First-principles data

With harmonic transition-state theory on RPBE//rev-vdW-DF2, we obtain for the reaction Mo(N(CH3)2)4* → Mo(CH3NCH2)(N(CH3)2)3* + H* on Mo(110) precovered with 1.7 N(CH3)2 per nm² (periodic surface cell of 1.75 square nanometres) (remark: may be too fast, as any rise to the separated fragments isn't counted; the reactant is unbound in this method, so this means little) a log10 of the forward rate coefficient in s⁻¹ at 200 °C of 8.9, a log10 of the forward rate coefficient in s⁻¹ at 300 °C of 9.6 and a log10 of the forward rate coefficient in s⁻¹ at 400 °C of 10.0.

Calculations on the reaction Ru(acac)* + H* → Ru* + Hacac* on Ru(10-15) (Hacac: acetylacetone (enol), acac: acetylacetonate) with harmonic transition-state theory on optB88-vdW//rev-vdW-DF2 (remark: the same calculation in rev-vdW-DF2 missed its lab check on barriers; the saddle is only one stage's, and another may be higher; DFT didn't follow the whole path) yield a log10 of the forward rate constant in s⁻¹ at 200 °C, per site at unit coverages of -4.5, a log10 of the forward rate constant in s⁻¹ at 300 °C, per site at unit coverages of -1.4, a log10 of the forward rate constant in s⁻¹ at 400 °C, per site at unit coverages of 0.8 and a log10(k<sub>rev</sub>/s⁻¹) at 300 °C, per site at unit coverages of 4.6.

With harmonic transition-state theory on r2SCAN+rVV10//rev-vdW-DF2, we obtain for the reaction NBN* → BN* + N* on Rh(211) (remark: the same calculation in rev-vdW-DF2 missed its lab check on barriers; the barrier may be too low, as DFT didn't follow the whole path; the slab's lower magnetic state isn't used) a log10 of the forward rate coefficient in s⁻¹ at 200 °C of 6.9, a log10 of the forward rate coefficient in s⁻¹ at 300 °C of 7.9, a log10 of the forward rate coefficient in s⁻¹ at 400 °C of 8.7 and a log10(k<sub>rev</sub>/s⁻¹) at 300 °C, per site at unit coverages of 2.4.